Simulation summary

## freestanding (111)-oriented monoclinic ZrO2 (P21/c) thin film with a thickness of 8 cation layers, after in-plane lattice relaxation, areas referred to the as-cut slab, bare surfaces
one-shot HSE06 on r2SCAN+rVV10 orbitals and geometries results
remark: not checked against measurements
surface energy (mean of both faces): 1.19 J/m²
energy relative to the bulk monoclinic (P21/c) phase: 229.8 meV per cation

## slab model of the tetragonal Hf0.5Zr0.5O2 (112) surface (P42/nmc, free-standing, 8 cation layers), Miller indices referred to a 3.6 × 3.6 × 5.2 Å cell, alternating Hf and Zr planes, 1 HF adsorbed per 37 Å² cell on each surface
LDA on r2SCAN+rVV10 geometries results
remark: not checked against measurements; it may have no barrier to the lower form; only metastable
surface energy (mean of both faces, relative to the crystal and free HF at 0 K): 0.57 J/m²
energy relative to the bulk monoclinic (P21/c) phase and free HF at 0 K: 246.6 meV per cation

## free-standing (010) slab of polar orthorhombic (Pca21) HfO2 with 6 cation layers, polarization axis c, +1.5% applied biaxial strain, adsorbate-free
HSE06 on r2SCAN+rVV10 geometries results
remark: not checked against measurements; it may have no barrier to the lower form; only metastable
surface energy (mean of both faces, relative to the equally strained crystal): 1.85 J/m²
energy relative to the bulk monoclinic (P21/c) phase without strain: 610.8 meV per cation
magnitude of the difference between its faces' vacuum levels: 0.00 eV

## free-standing (0001) film of 4 cation layers cut from hexagonal (P-3m1) La2O3, clean surfaces, biaxial strain ε = +2%, indices of the 3.9 × 3.9 × 6.1 Å bulk cell
r2SCAN+rVV10 results
remark: not checked against measurements
surface energy (mean of both faces, relative to the equally strained crystal): 1.05 J/m²
energy relative to the bulk hexagonal (P-3m1) phase without strain: 479.2 meV per cation
energy of the equally strained crystal that it was cut from relative to the bulk hexagonal (P-3m1) phase without strain: 22.0 meV per cation
magnitude of the difference between its faces' vacuum levels: 0.00 eV

## freestanding anatase (I41/amd) TiO2 (001) slab with 6 cation layers, 2×2 cell, with 3 × (O replaced by 2 F) on each face per 57 Å² cell
one-shot HSE06 on r2SCAN+rVV10 orbitals and geometries results
remark: not checked against measurements
surface energy (mean of both faces, relative to the crystal and free HF and H2O at 0 K): -0.43 J/m²
energy change from the bare film (per O replaced by 2 F, taking up HF and giving off H2O, negative if favorable): -1.791 eV
change in ionisation energy from the bare film (from the bulk band edge, mean of both faces): 1.76 eV

## Pt2Si [I4/mmm], (100) surface, axes: 4.0 × 4.0 × 6.0 Å
optB88-vdW//rev-vdW-DF2 results
remark: not checked against measurements
surface energy: 1.64 J/m²